DFT results

Be2ZnTe3 in Imm2 | r2SCAN meta-GGA | average volume per atom 25 Å3/atom
CrGe2 in P6222 | GGA-PBEsol | average volume per atom 13 Å3/atom